Simulation summary

LDA run on Ba4N2FBr (space group R-3m, rhombohedral), point defect C_N, 1 in 8 finished: total magnetization of the cell = 1 μ_B, maximum local spin moment = 0.631 μ_B
rVV10 run on α-GeSe, point defect Co_Ge, 1 in 16 finished: total magnetization of the cell = 3 μ_B, maximum local spin moment = 2.167 μ_B
r2SCAN+D3(BJ) run on Mg6CdZnS8 (space group P4/mmm, tetragonal), point defect As_S (next to 6 Mg), 1 in 16 (remark: doubtful) finished: total magnetization of the cell = 0.333 μ_B, maximum local spin moment = 0.140 μ_B
HLE16 run on InSe3 (space group P1), Bi substituting for Se (site 6 of 6), 2.78% Bi finished: total magnetization of the cell = 0.999 μ_B, maximum local spin moment = 0.511 μ_B
AM05 run on ScMnAsO (space group P4/nmm, tetragonal), point defect Hf_Sc, 1 in 8 (remark: doubtful) finished: total magnetization of the cell = 12.1 μ_B
LDA run on K2H2AlOF5 (space group Cmcm), Sn substituting for Al, 1 in 4 (remark: doubtful: it relaxed to a cell whose proportions differ from the given one's by over 8%) finished: total magnetization of the cell = 1 μ_B, maximum local spin moment = 0.371 μ_B
r²SCAN run on ScVCr2O6 (space group R3, rhombohedral), point defect Ni_Cr (site 1 of 2), 1 in 8 finished: total magnetization of the cell = 16 μ_B, maximum local spin moment = 2.534 μ_B
r2SCAN+rVV10 run on K2BaThS4 (space group P2/m), neutral Ba interstitial, 32-atom cell (remark: doubtful: the moment doesn't fit the electron count, so bands are partly filled on this k-mesh) finished: total magnetization of the cell = 1.203 μ_B, maximum local spin moment = 0.185 μ_B
PBEsol run on wurtzite BeO (space group P63mc), Sb substituting for Be, 1 in 24 finished: total magnetization of the cell = 0.999 μ_B, maximum local spin moment = 0.279 μ_B
TM run on NiAl (space group P-3m1, trigonal), point defect Ga_Al (next to 9 Al and 3 Ni), 1 in 27 (remark: doubtful: the cells may be in different spin or electronic states, so their differences needn't come from the stated change) finished: total magnetization of the cell = 8.625 μ_B
MGGAC run on GeAs2Te4 (space group R-3m, rhombohedral), vanadium incorporated on the Ge sublattice, 1 in 4 finished: total magnetization of the cell = 3 μ_B, maximum local spin moment = 2.563 μ_B
MVS run on Sr2SnI6 (space group R-3m, rhombohedral), point defect Bi_Sn, 1 in 4 finished: total magnetization of the cell = 1.008 μ_B, maximum local spin moment = 0.422 μ_B